First-principles data

## AgPt3 [Pm-3m], with the lattice vectors of CuPt3
PET-OMat-S (machine-learned potential) results
bulk modulus: 297 GPa

## ordered Cd0.25Zn0.75Se [P-43m], with the lattice vectors of CdZn3S4
DFT-PBEsol results
mean electron effective mass: 0.11 m_e

## Sr3Ga2O5Cl2 [I4/mmm], with the lattice vectors of Ca3Ga2O5Cl2
PBE+D3(BJ) results
hole mass (harmonic mean over directions): 1.461 m_e

## HfVO4 [P2_1/c], with the lattice vectors of TiVO4
DFT-PBE results
density of states within about 0.4 eV of the Fermi level: 0.388 states/eV per atom
spin polarisation near the Fermi level: 93.63 %
largest spin moment on one atom: 0.937 μB

## Mn3Ge [Pm-3m], with the lattice vectors of Ni3Ge
DFT-PBE results
net magnetic moment: 1.2 μB/atom
lab value: unstrained Mn3Ge (D0_22, I4/mmm): saturation moment per atom 0.23 μB (298 K, composition Mn3.4Ge)

## Bi3SbSeTe5 [Cm]
HSE06@PBE results
calculated smallest direct gap: 0.433 eV

## ordered Si0.25Ge0.75C [P-43m], uniaxial strain ∥ [001]: +2%
DFT-PBEsol results
volume: 12 Å³/atom

## ordered Ga0.25Al0.75N [Pm], biaxial ε∥ = -2%, (010) plane
DFT-r2SCAN results
mean electron effective mass: 0.30 m_e